Computed values

Task: estimate the PBE0 result for neutral Ag on the Cl site (Ag_{Cl}) (site 2 of 2) in Ag2PbSnCl6 (#146) (30-atom simulation cell).
Answer: calculated maximum bandgap in the neighbourhood of the Fermi energy 2.835 eV and calculated HOMO-LUMO energy gap ΔE_HL 2.835 eV

Q: What does PET-OMat-S (machine-learned potential) give for SnZn3S4 (#215)?
A: The volume per atom is 23.5 Å³ per atom.

Q: What does r2SCAN+rVV10 give for a Hf substitutional on Pt (Hf_{Pt}) in 1T-platinum disulphide (site fraction 1/9)?
A: The substitution energy is -3.37 eV.

Q: What does HSE06 hybrid DFT give for a N substitutional on O (N_{O}) (3-fold site) in SrCuO2 (#63) (site fraction 1/16)?
A: The density of electronic states g(E) within roughly 0.4 eV on either side of the Fermi level is 0.122 states/eV per atom.

Q: What does optB88-vdW give for SrRu2GeP (#107)?
A: The density of electronic states g(E) within roughly 0.4 eV on either side of the Fermi level is 0.456 states/eV per atom.

Q: What does r2SCAN meta-GGA give for a Sb substitutional on Mg (Sb_{Mg}) (site 1 of 3) in Mg3MoO6 (#146) (site fraction 1/21)?
A: The total spin magnetic moment of the cell is 3 μ_B.

Task: estimate the r2SCAN meta-GGA result for a Sr substitutional on In (Sr_{In}) in zinc blende indium monoarsenide (site fraction 1/16).
Answer: calculated HOMO-LUMO energy gap ΔE_HL 0.000 eV

Task: estimate the r2SCAN meta-GGA result for a Ca substitutional on Ba (Ca_{Ba}) in Ba2LaRuO6 (#148) (site fraction 1/6) (remark: not the ground state; doubtful: a label or description may not fit the structure that was computed).
Answer: mean distance between the dopant and its 9 nearest neighbours 2.770 Å

Q: What does DFT-LDA give for the (110) surface of CoNiCuAl3 (P4mm) (6.1 Å film)?
A: The workfunction is 4.88 eV.

Task: estimate the BEEF-vdW result for a neutral In vacancy (V_{In}) (site 4 of 6) in In6AlP3As4 (#8) (42-atom simulation cell) (remark: doubtful: the cells may differ in a second way, such as a distortion that only some of them made, so their differences needn't come from the stated change).
Answer: density of electronic states g(E) within roughly 0.4 eV on either side of the Fermi level 0.448 states/eV per atom

Task: estimate the DFT-LDA result for TiCoNiCu (#216).
Answer: density of electronic states g(E) within roughly 0.4 eV on either side of the Fermi level 0.632 states/eV per atom

Task: estimate the DFT-LDA result for NbMo3Se4Te4 (P3m1).
Answer: density of electronic states g(E) within roughly 0.4 eV on either side of the Fermi level 0.324 states/eV per atom